{"formula": "Hf₃TiSe₅Te₃", "sg": "P3m1, No. 156", "case": "selenium-site antimony (site 5 of 5), dopant: Sb, 20%", "xc": "rVV10", "electronic density of states near the Fermi level (within about 0.4 eV) [states/eV per atom]": 0.376}